| Compound | Space group | Theory | Mean W-site bond distance (CN = 7) [Å] |
|---|---|---|---|
| W2TiHfSi4 | Pm, no. 6 | r2SCAN | 2.610 |